Computed values

Br4 Dy1 Gd1 H2 in P-6m2 by r2SCAN+rVV10 → net moment without the 4f moments of Dy 0.00 μB per formula unit
Gd1 Ge1 Pd1 in Pmmn by r²SCAN → volume 19.8 Å³ per atom
Ca4 Mn1 O5 in I4/m by r2SCAN+U → nearest neighbours (Mn–O) 2.29 Å, nearest neighbours (Ca–O) 2.34 Å
Br2 Cs3 I5 In2 in I4/mmm by r2SCAN+rVV10 → permittivity at 633 nm (ε1) 3.1, permittivity at 633 nm (ε2) 0.13